Calculations on Br substituting for Se (next to 4 Zn) in CdZn3Se4 (space group Pmm2, no. 25) (under +1.2% of biaxial strain in the (100) plane ({110} on the underlying cubic axes), 1 in 16) with DFT-PBE (remark: doubtful) yield a substitution energy of 0.9 eV. Calculations on Mg2SnGeO6 (space group R3) with PBE+D3(BJ) yield a mean electron effective mass of 0.26 electron masses. Calculations on the M'-yttrium tantalate(010) surface (5.4 Å film) with SevenNet-0 (machine-learned potential) yield a surface energy of 0.6 J/m². Calculations on WPdSi (space group Fmm2, no. 42) with DFT-PBE yield a volume of 14 Å³ per atom. Calculations on Al2AsP (space group Cm, no. 8) with DFT-PBEsol yield a bulk modulus of 79 GPa. Calculations on HfTiS4 (space group P2/m) with WC (remark: doubtful: the gap is so narrow that the bands may be crossed or inverted) yield a computed band gap of 0.0 eV. With DFT-PBE, we obtain for a (001) thin film of tin dioxide (about 8 Å thick, with V for the outermost Sn) an electron affinity of 4.7 eV. Calculations on the rhombohedral antimony(10-11) surface (space group R-3m, no. 166) (18.0 Å film) with PBE+D3(BJ) yield a surface energy of 0.5 J/m².